When a neutral scandium-on-bismuth antisite defect in BiSbSc2Ti2 in I4mm, #107 (cell size N_atoms = 30) is calculated with DFT (r2SCAN), the density of states within about 0.4 eV of the Fermi level is 1.081 states/eV per atom.
We ran DFT (r2SCAN) on AlC2Ti3VZn in Cm, #8 and found that its density of states within about 0.4 eV of the Fermi level is 0.466 states/eV per atom and its energy of mixing from V4ZnAlC2 and Ti4ZnAlC2 in the P-6m2 structure is -6.516 meV/atom.
When iron at the cobalt position (site 1 of 2) in Co3Mo in I4/mmm, #139 (16.7% Fe substitution) is calculated with MS0, the density of states within about 0.4 eV of the Fermi level is 0.722 states/eV per atom, the spin polarisation near the Fermi level is -17.58 %, the net spin moment of the cell is 6.215 μB and the largest spin moment on one atom is 2.444 μB.
We ran N12 on Ge substituting for Pd in PdSe2 in Pa-3 (1 in 8) and found that its density of states within about 0.4 eV of the Fermi level is 0.561 states/eV per atom.
When a neutral platinum-on-zirconium antisite defect in MgPdPtZr in F-43m, #216 (cell size N_atoms = 32) is calculated with r2SCAN+rVV10, the density of states within about 0.4 eV of the Fermi level is 0.532 states/eV per atom.
When CNbTi in R3m, #160 is calculated with DFT-PBEsol, the density of states within about 0.4 eV of the Fermi level is 0.723 states/eV per atom.
We ran DFT-PBEsol on As2GaSe3Y6 in C2/m, #12 (remark: doubtful: it relaxed to a cell whose proportions differ from the given one's by over 8%) and found that its density of states within about 0.4 eV of the Fermi level is 0.317 states/eV per atom.
When Co3Fe2Mn2Ni9 in Pmm2, #25 is calculated with DFT (LDA), the density of states within about 0.4 eV of the Fermi level is 1.208 states/eV per atom, the spin polarisation near the Fermi level is -10.49 % and the largest spin moment on one atom is 2.805 μB.
When arsenic at the silver position in L1₂-ordered AgPt3 (1 out of 8) is calculated with hybrid DFT (HSE06), the density of states within about 0.4 eV of the Fermi level is 0.632 states/eV per atom.
We ran hybrid DFT (HSE06) on a neutral nickel vacancy (next to 12 Ni) in CrNi3 in P4/mmm, #123 (cell size N_atoms = 36) and found that its density of states within about 0.4 eV of the Fermi level is 0.897 states/eV per atom.
We ran DFT (r2SCAN) on barium silicide in C2/m, #12 (remark: doubtful: the average over energy may be far from the value at the Fermi level itself, and can even change the other way) and found that its density of states within about 0.4 eV of the Fermi level is 0.359 states/eV per atom.
We ran DFT (r2SCAN) on P substituting for Se (next to 1 Bi and 3 In) in In2BiSe4 in Imma (1 in 16) and found that its density of states within about 0.4 eV of the Fermi level is 0.210 states/eV per atom.